Calculated properties

Calculations on the O atom (of those within 4 Å) whose 1s level changes most at an O vacancy (charge 0) in amorphous-phase InGaZnO$_4$ with r2SCAN meta-GGA (remark: such values missed their lab check; a learned potential made the glass; some sites may ionize in a larger cell; some sites include a lasting rearrangement of the glass) yield a size of the quadrupole coupling C_Q of ¹⁷O (mean over the 5 sites where it's bonded to 1 In, 1 Ga and 2 Zn) of 2.47 MHz and an average magnitude of C_Q = e²qQ/h for ¹⁷O over the 4 sites with a bonding environment of 1 In and 3 Zn of 2.59 MHz.